DFT results

hexagonal CdZn2O3 in P6_3mc, oxygen-site arsenic (next to 3 Cd and 1 Zn), 1 of 18 replaced; DFT (PBEsol); net spin moment of the cell 1 μB; largest spin moment on one atom 0.255 μB
CaMg2As2 in P-3m1, Si substituting for As, 1 in 12; DFT (PBEsol) (remark: doubtful); net spin moment of the cell 0.164 μB; largest spin moment on one atom 0.017 μB
rhombohedral KNbO3 in R3m, neutral niobium-site vacancy, 35 atoms/cell; DFT (PBE); net spin moment of the cell 5 μB; largest spin moment on one atom 0.693 μB
VCoSi in F-43m, neutral Co vacancy, 24-atom cell; PW91 (remark: doubtful); net spin moment of the cell 0.314 μB; largest spin moment on one atom 0.073 μB
trigonal In2Ga2Se3Te in P3m1, indium-site mercury (site 1 of 2), 1 of 8 replaced; PW91 (remark: doubtful); net spin moment of the cell 0.000 μB; largest spin moment on one atom 0.000 μB
orthorhombic RbCeOSe in Pmm2, selenium-site arsenic, ε_biaxial = +1.2%, strain plane (001) in the ordered-cell basis, As doping level 12.5%; DFT (PBEsol); net spin moment of the cell 6.984 μB; largest spin moment on one atom 0.740 μB
CuAu-ordered AlGaN2, aluminum-site zinc, 1 of 8 replaced; DFT (LDA) (remark: doubtful); net spin moment of the cell 0.339 μB; largest spin moment on one atom 0.054 μB
rhombohedral Co4GeSi3 in R3, neutral cobalt-on-germanium antisite defect, 32 atoms/cell; optB86b-vdW (remark: doubtful: the moment doesn't fit the electron count, so bands are partly filled on this k-mesh); net spin moment of the cell 4.404 μB; largest spin moment on one atom 1.702 μB
spinel Zr3N4, zirconium-site aluminum (4-fold site), dopant: Al, 16.7%; revPBE; net spin moment of the cell 0.952 μB; largest spin moment on one atom 0.106 μB
monoclinic SnSSe in Cm, selenium-site antimony (site 1 of 3), 1 of 9 replaced; PBE+D3(BJ) (remark: doubtful); net spin moment of the cell 0.353 μB; largest spin moment on one atom 0.045 μB
Si4Ge3Sn in Pm, neutral Si interstitial, under +0.75% of biaxial strain in the (100) plane (on the ordered crystal's own axes), 32-atom cell; DFT (r2SCAN) (remark: doubtful); net spin moment of the cell 0.370 μB; largest spin moment on one atom 0.047 μB
trigonal CdZn5S3Se3 in P3m1, sulfur-site phosphorus (site 2 of 3), 1 of 9 replaced; DFT (PBEsol) (remark: doubtful); net spin moment of the cell 0.454 μB; largest spin moment on one atom 0.039 μB
trigonal Pb3GeSi3C5 in P3m1, neutral lead-site vacancy (site 1 of 3), 36 atoms/cell; DFT (r2SCAN) (remark: doubtful: the moment doesn't fit the electron count, so bands are partly filled on this k-mesh); net spin moment of the cell 2.75 μB; largest spin moment on one atom 0.471 μB
rhombohedral CaCl2 in R-3m, chlorine-site selenium, 1 of 32 replaced; r2SCAN+rVV10; net spin moment of the cell 1 μB; largest spin moment on one atom 0.629 μB
trigonal W2SSe3 in P3m1, selenium-site chlorine (site 2 of 3), 1 of 12 replaced; PBE+D3(BJ) (remark: doubtful: the cell may not be fully relaxed); net spin moment of the cell 0.216 μB; largest spin moment on one atom 0.050 μB
orthorhombic Sb2O5 in Cmcm, oxygen-site nitrogen (site 3 of 3), 1 of 30 replaced; PBE+D3(BJ); net spin moment of the cell 1 μB; largest spin moment on one atom 0.626 μB
orthorhombic Ba2TiSnO6 in Pmm2, oxygen-site fluorine (site 5 of 5), 1 of 24 replaced; DFT (PBE) (remark: doubtful); net spin moment of the cell 0.407 μB; largest spin moment on one atom 0.105 μB
tetragonal Li2ClBr in P4/mmm, lithium-site magnesium (next to 2 Br and 4 Cl), 1 of 16 replaced; DFT (PBE); net spin moment of the cell 0.998 μB; largest spin moment on one atom 0.193 μB
tetragonal Hf2SnSiO8 in I-4m2, hafnium-site yttrium (4-fold site), 1 of 4 replaced; DFT (PBE) (remark: doubtful: the moment doesn't fit the electron count, so bands are partly filled on this k-mesh); net spin moment of the cell 0.628 μB; largest spin moment on one atom 0.029 μB
orthorhombic LaScAl2O6 in Imm2, aluminum-site tin, 1 of 8 replaced; DFT (LDA) (remark: doubtful); net spin moment of the cell 0.000 μB; largest spin moment on one atom 0.000 μB
tetragonal Li2BaSrF6 in P4/mmm, lithium-site cadmium, dopant: Cd, 12.5%; DFT (PBEsol); net spin moment of the cell 1.001 μB; largest spin moment on one atom 0.245 μB
trigonal Mo2S2SeTe in P3m1, neutral selenium-site vacancy, 24 atoms/cell; hybrid DFT (HSE06) (remark: doubtful); net spin moment of the cell 0.500 μB; largest spin moment on one atom 0.210 μB
cubic EuF2, europium-site yttrium, dopant: Y, 25%; HSE03; net spin moment of the cell 21.93 μB; largest spin moment on one atom 6.789 μB
MgHgF4 in Cmmm, neutral F vacancy (2-fold site), under -0.8% of biaxial strain in the (100) plane ({110} on the underlying tetragonal axes), 24-atom cell; DFT (PBE) (remark: doubtful); net spin moment of the cell 0.102 μB; largest spin moment on one atom 0.035 μB
delafossite YCuO2 in R-3m, copper-site lead, 1 of 7 replaced; DFT (PBE); net spin moment of the cell 0.999 μB; largest spin moment on one atom 0.335 μB
CdI2-type MgCl2, neutral magnesium-site vacancy, 27 atoms/cell; vdW-DF-cx; net spin moment of the cell 1.931 μB; largest spin moment on one atom 0.292 μB
monoclinic AlInGa2P3As in Pm, neutral arsenic-site vacancy, 32 atoms/cell; DFT (PBE) (remark: doubtful); net spin moment of the cell 0.225 μB; largest spin moment on one atom 0.022 μB
tetragonal Cu2CdTiS4 in I-42m, neutral titanium self-interstitial, 32 atoms/cell; DFT (PBE) (remark: doubtful: the moment doesn't fit the electron count, so bands are partly filled on this k-mesh); net spin moment of the cell 1.706 μB; largest spin moment on one atom 0.569 μB
orthorhombic GaN in Cmc2_1, gallium-site magnesium, -1.2% (11-20) epitaxial strain, dopant fraction 1/16; DFT (r2SCAN) (remark: doubtful); net spin moment of the cell 0.306 μB; largest spin moment on one atom 0.016 μB
rhombohedral PbB2SnO6 in R-3, neutral boron-site vacancy, 40 atoms/cell; optB86b-vdW; net spin moment of the cell 1 μB; largest spin moment on one atom 0.154 μB
monoclinic In2Ga3PAs4 in Cm, neutral gallium-site vacancy (site 1 of 3), 30 atoms/cell; DFT (PBE) (remark: doubtful: the moment doesn't fit the electron count, so bands are partly filled on this k-mesh); net spin moment of the cell 0.688 μB; largest spin moment on one atom 0.068 μB
α-quartz GeO2, neutral germanium-site vacancy, 27 atoms/cell; DFT (r2SCAN); net spin moment of the cell 4 μB; largest spin moment on one atom 0.869 μB